{"compound": "elementary step BHCl2* + * → BHCl* + Cl* on W(110)", "method": "rev-vdW-DF2", "remark": "this method missed its lab check", "activation energy (Ea) relative to the adsorbed reactant state [eV]": 0.08, "apparent activation energy relative to the gas-phase reactant [eV]": -2.39}
{"compound": "pristine Pt(111)", "system": "reaction MoCp2H2 → MoH2(C5H5)* + C5H5* (MoCp2H2 = bis(cyclopentadienyl)dihydridomolybdenum), 1.07 nm² cell", "method": "r²SCAN+rVV10", "remark": "its electronic state is in doubt", "Mo-C interatomic distance at the TS geometry (min. of 5 bonds broken in the reaction) [Å]": 2.63, "longest molybdenum–carbon distance in the transition state among the 5 such bonds broken in the reaction [Å]": 4.75, "lower bound on the saddle-point imaginary frequency [cm-1]": 86, "zero-point energy of the transition state less that of the separated reactants [eV]": -0.11}
{"compound": "OH-terminated α-cristobalite SiO2(101) with 4.9 OH nm⁻² as single silanols", "system": "reaction O-H* + BMe3 → O-BMe2* + CH4 (first ligand exchange), 1.63 nm² cell", "method": "r²SCAN+rVV10", "saddle-point distance R(H···C) of the bond formed in the reaction [Å]": 1.39, "saddle-point distance R(B···O) of the bond formed in the reaction [Å]": 1.74, "saddle-point distance R(O···H) of the bond broken in the reaction [Å]": 1.22, "saddle-point distance R(B···C) of the bond broken in the reaction [Å]": 1.76, "saddle-point imaginary-mode frequency (lower bound) [cm-1]": 1164}
{"compound": "H-capped, bilayer-stepped (000-1) surface of the 4H polytype of SiC", "system": "band of the Si-H stretch of SiH bonded to three C (one mode per cell) at the reacting site before the step SiH2(g) + H* → SiH3* (at a surface Si atom at a step's edge; with very narrow terraces), 2.6 nm² cell", "method": "DFT-PBEsol", "harmonic vibrational frequency [cm-1]": 2061}
{"compound": "oxidative addition of CH4 to Ir(acac)(CO) to form IrH(acac)(CH3)(CO) in the gas phase", "system": "acac: acetylacetonate", "method": "transition-state theory with Eckart tunneling on ωB97M-V//ωB97X-D3(BJ)", "remark": "this method missed its lab check on rates; in ωB97M-V at 300 °C it's limited by collisions, so only an upper bound; overstated, as the saddle lies below the reactants; may be far slower at low pressure", "log10 per-collision reaction probability (HPL, 100 °C)": 0.0, "log10 per-collision reaction probability (HPL, 200 °C)": 0.0, "log10 per-collision reaction probability (HPL, 300 °C)": 0.0, "log10 per-collision reaction probability (HPL, 400 °C)": 0.0}
{"compound": "m-ZrO2", "system": "oxygen vacancy (VO), charge -1, spin 1/2, on the O site with 4 Zr at a mean 2.21 Å, about C1 symmetry, nucleus: Zr with 6 O at 2.10 to 2.29 Å, with the most spin", "method": "DD-PBE0 on HSE06 geometries", "remark": "hardly checked against measurements for such a metal; much of the isotropic part may be the PAW potential's error; the isotropic part is numerically unsure by about 3 MHz; the orbital term is left out, and may be large; the isotropic part lacks core polarization", "isotropic hyperfine parameter a for zirconium-91 [MHz]": 35.8}
{"compound": "silicon nitride wet-etch step in which aqueous HF with acetic acid breaks the Si-N bond of the model cluster Si(NH2)3-N(SiH3)2", "system": "3 further explicit waters, etchant at 1 mol/L, its parts already together, associative path", "method": "PBE0-D3(BJ)/SMD//B3LYP-D4", "remark": "this method missed its lab check; in ωB97M-V/SMD it lies below a neighboring minimum, so is no barrier from that side", "Gibbs free energy of the second transition state (H transfer) relative to the separated reactants at 25 °C [kJ mol⁻¹]": -51.8, "ΔG‡ of TS4 (H transfer) measured from the separated reactants at 25 °C [kJ mol⁻¹]": -57.4}
{"compound": "bare Ta(110) surface", "system": "surface Ta atom (bonded to H and 10 Ta, and to O of the adsorbate; level with the adsorbate-free surface's top heavy atom) beside reacted MeOH (split into CH3O (on Ta) and H (on Ta)), coverage 0.81 per nm²", "method": "r²SCAN+rVV10", "remark": "other products may be lower", "Ta–H bond length [Å]": 2.01, "shortest Ta-Ta bond distance [Å]": 2.79, "longest Ta–Ta bond length [Å]": 3.29, "Ta–O(ads) bond length [Å]": 2.20}